An interstitial H atom complexed with a N dopant on a S site in 2H-tungsten disulphide in P63/mmc (2H polytype, at the measured lattice, charge 0, atom: W with 1 N at 2.10 Å and 5 S at 2.40 to 2.41 Å, 2.1 Å from the defect) was studied in HSE06 ΔSCF on r2SCAN geometries (remark: such values missed their lab check, which had only other elements), where its E_B(W 4f) − E_B(W 4f, perfect crystal) equals 0.07 eV.